Crystal	Symmetry	Method	Maximum long-time d-shell magnetic moment in the paramagnetic phase [μB]	Largest instantaneous d-shell magnetic moment [μB]	Quasiparticle mass enhancement factor m*/mb
Fe1 Tl5 Y1	I4/mmm	PBEsol+DMFT	1.875	2.345	3.044